DFT (PBEsol) gives CoFe7 (Fm-3m) (remark: doubtful) an enthalpy of formation of 0.06 eV atom⁻¹. DFT (PBEsol) gives Mn6CAs2 (P-31m) (at 10 GPa) a transverse elastic wave velocity in the polycrystal of 2.701 km s⁻¹ and a θD from elastic constants of 406.1 K. DFT (r2SCAN) predicts that Ga2TeSe2 (P1) ((001) in-plane biaxial strain of +2.4%) has an electron effective mass m* of 0.19 m_e. DFT (r2SCAN) predicts that V4Re3 (I4/mmm) has an average volume per atom of 13.8 Å^3/atom. DFT (r2SCAN) predicts that SrPdAl (P-62m) has a computed Eg of 0.00 eV. rev-vdW-DF2 gives HfZr3S3Se5 (Cm) (+3% [010]/[100] shear strain) a computed Eg of 0.28 eV. SevenNet-l3i5 (machine-learned potential) predicts that Y2AgGe6 (Amm2) has an average volume per atom of 21.0 Å^3/atom. hybrid DFT (HSE06) predicts that Li5NBr2 (Immm) has a computed Eg of 3.37 eV. TM predicts that cubic perovskite barium bismuth oxide has a DOS near EF (about ±0.2 eV) of 0.162 states/eV per atom. hybrid DFT (HSE06) gives Mg3MoO6 (C2/m) a computed Eg (direct) of 3.190 eV and a reciprocal of the direction-averaged inverse hole effective mass of 2.410 m_e. hybrid DFT (HSE06) predicts that Sc5Ag4Li (P4/mmm) has an average volume per atom of 20.4 Å^3/atom. DFT (LDA) gives SnGeSe3 (P-31m) an average volume per atom of 24.2 Å^3/atom. DFT (r2SCAN) predicts that Tl2HfCl4Br2 (C2/m) has an average volume per atom of 29.8 Å^3/atom. hybrid DFT (HSE06) gives Ga4B3N7 (R3m) an average volume per atom of 9.0 Å^3/atom. HISS predicts that SnReS4 (C2/m) (pressurized to 4 GPa) has a computed Eg of 0.00 eV. DFT (r2SCAN) gives CrNi8 (I4/mmm) a DOS near EF (about ±0.2 eV) of 1.166 states/eV per atom, a spin polarization ratio near the Fermi energy of -11.47 % and a largest atomic spin magnetic moment of 2.602 μ_B.